Ta3Te5S, freestanding sheet by LDA (remark: doubtful: it includes the strain energy of another functional's geometry) -> alloy formation energy referenced to the corresponding TaS2 and TaTe2 sheets 7.694 meV per atom